First-principles data

Calculations on a substitutional In impurity at the Ga site paired with a substitutional Be impurity at the Ga site (In(Ga)–Be(Ga)) in GaN (charge 0, spin 1/2, about C1 symmetry, nucleus: N with 4 Ga at 1.95 Å, 2.99 Å from the atom with the most spin) with PBEsol on HSE06 geometries yield a ¹⁴N isotropic hyperfine coupling constant of 3.14 MHz, a dipolar hyperfine coupling T of ¹⁴N (A∥ = A_iso + 2T) of 2.92 MHz, a C_Q(¹⁴N) of 0.29 MHz and a net spin within the atom's Voronoi cell of 0.055 electrons.